First-principles data

With r2SCANh, we obtain for Ca7HgMo8O32 (I-4) a magnetization M of 0.00 μB/atom.
Calculations on orthorhombic perovskite SrUO3 with DFT-r2SCAN yield a magnetization M of 0.40 μB/atom.
Calculations on MnFeAl (Pnma) with DFT-r2SCAN yield a magnetization M of 1.88 μB/atom.
Calculations on ordered Ba0.5Ca0.5ZrO3 (I4mm) with DFT-r2SCAN yield a magnetization M of 0.00 μB/atom.
With r2SCAN+rVV10, we obtain for tetragonal Nb5Ge3 a magnetization M of 0.00 μB/atom.
With r2SCANh, we obtain for ZrZn8Si7Sb4As12 (P1) a magnetization M of 0.00 μB/atom.
Calculations on SbAsS3 (P21/c) with r2SCAN+rVV10 yield a magnetization M of 0.00 μB/atom.
With DFT-r2SCAN, we obtain for Pb3HgNb2O9 (Cm) a magnetization M of 0.00 μB/atom.
With r2SCAN+rVV10, we obtain for InGeTe2 (R-3m) a magnetization M of 0.00 μB/atom.
With r2SCAN+rVV10, we obtain for Ag2GeTe2Se (Imm2) a magnetization M of 0.00 μB/atom.
With DFT-r2SCAN, we obtain for LaGaAl3 (I4mm) a magnetization M of 0.00 μB/atom.
Calculations on SbAsTe3 (C2/m) with r2SCAN+rVV10 yield a magnetization M of 0.00 μB/atom.
With DFT-r2SCAN, we obtain for CrVS3 (P21/m) a magnetization M of 0.00 μB/atom.
Calculations on Ba2InO3F (P4/nmm) with DFT-r2SCAN yield a magnetization M of 0.00 μB/atom.
Calculations on MgTaRh2 (P4/mmm) with DFT-r2SCAN yield a magnetization M of 0.00 μB/atom.
With DFT-r2SCAN, we obtain for TbLu (P-6m2) (remark: 4f moments left out) a magnetization M of 0.58 μB/atom.